Compound & System & Functional & dTS(Si-H), breaking bond [Å] & ν_imag of the transition state (magnitude, slab frozen) [1/cm] & Total net Bader charge of the adsorbed species in the TS geometry [e] & Zero-point energy correction to the forward activation energy [eV] \\
\hline
Si3H8* dissociation to SiH3SiH2SiH2* + H* on the (111) face of Si-terminated CoSi2 carrying 3.6 CO per nm² & 1.12 nm² cell & rev-vdW-DF2 & 1.73 & 460 & -0.16 & -0.05 \\